Computed values

[r2SCAN] amorphous ternary oxide containing gallium and zinc in a mole ratio of 1 to 5, O atom (bonded to 2 Ga and 1 Zn; 2.82 Å from the defect) at an O vacancy holding one H (charge +1; as H on metal; the missing O was bonded to 1 Ga and 3 Zn; nearest metals Ga at 1.8 Å, Zn at 2.1 Å, Zn at 2.6 Å, Zn at 2.8 Å and Ga at 3.2 Å) (remark: not checked against measurements; a learned potential made the glass; without the cell's charged background, about 0.2 eV higher per unit of positive charge; with the core hole its sign may differ): initial-state O 1s core-level binding energy shift relative to the O average in the defect-free film = 0.68 eV, O 1s binding energy shift in the initial-state approximation, relative to the same atom without the defect = 0.05 eV